Computed values

crystal  space group  theory  one-third of the trace of the high-frequency dielectric tensor  directionally averaged long-wavelength refractive index
Sr$_{2}$SO$_{5}$  C2  GGA-PBEsol  3.577  1.891